TiZr<sub>2</sub>Te<sub>6</sub> in R-3, #148 was studied in hybrid DFT (HSE06), where its theoretical E<sub>gap</sub> equals 0.0 eV.
Within DFT-PBEsol, ordered Mg<sub>0.5</sub>Cd<sub>0.25</sub>Zn<sub>0.25</sub>S in R3m, #160 is found to have a theoretical E<sub>g</sub>^dir of 1.206 eV.
TaMoB2 in C2 was studied in MS0, where its theoretical E<sub>gap</sub> equals 0.0 eV.
Within DFT (LDA), SnMn<sub>2</sub>CuO<sub>6</sub> in R3, #146 is found to have a magnetic moment of 0.7 μ_B/atom.